Simulation summary

- Ag2HgSiSe4 (I-42m): r²SCAN atomic volume 25.9 Å^3/atom